According to r2SCAN, Zr4RuPd (P4/mmm) has an incompressibility of 136 GPa. At the r2SCAN level, CaTm<sub>3</sub>Mn<sub>4</sub>Si<sub>4</sub> (P4mm) (remark: 4f moments left out) shows a largest site-resolved magnetic moment of 3.54 Bohr magnetons, a net magnetization of 0.00 T, a magnitude of the spin polarization at the Fermi level of 0.00 % and an E(lowest non-FM order) − E(FM) of -163 meV per magnetic atom. At the r2SCAN level, a NaYSiO<sub>4</sub>(010) slab (Pnma) (remark: may be polar) shows a specific surface energy of 1.38 J/m^2. According to r2SCAN, TiAl<sub>4</sub>C<sub>4</sub> (P-3m1) has a cell volume per atom of 11.1 Å3/atom. According to AMSET without the carriers' screening of phonons (r2SCAN's bands fitted to HSE06's, with spin-orbit coupling), Ag2AlBSe4 (I-4) has an AMSET thermopower at n = 10¹⁹ cm⁻³ and T = 900 K of -218 μV/K and a Fröhlich scattering rate for electrons in the pristine material at 900 K of 95.5 per ps. According to r2SCAN, Sr<sub>3</sub>Ni<sub>2</sub>Cu<sub>4</sub>P<sub>6</sub> (Immm) has a net spin moment of 0.00 μ_B/atom. At the HSE06 level, Ca<sub>3</sub>Al<sub>2</sub>As<sub>4</sub> (C2/c) (temperature: 300) shows a lattice thermal cond. κ<sub>latt</sub> ∥ c (T = 300 K, HSE06, Boltzmann eq.) of 1.73 W/mK. According to r2SCAN+rVV10, a Sr<sub>4</sub>Cu<sub>2</sub>O<sub>7</sub>(110) slab (Cmmm) has a specific surface energy of 0.66 J/m^2.